Q: What does r2SCAN+rVV10 give for PtBa$_{2}$H$_{4}$ (space group P-6m2, No. 187)?
A: The formation enthalpy is -0.47 eV atom⁻¹.

Q: What does DFT-r2SCAN give for Rb2LiTeBr (space group P4/nmm)?
A: The formation enthalpy is -1.53 eV atom⁻¹.

Task: estimate the r2SCAN+rVV10 result for ordered In$_{0.5}$Ga$_{0.5}$S (space group R3m, No. 160).
Answer: formation enthalpy -0.69 eV atom⁻¹

Task: estimate the DFT-r2SCAN result for LiSi$_{8}$ (space group P-43m, No. 215).
Answer: formation enthalpy 0.07 eV atom⁻¹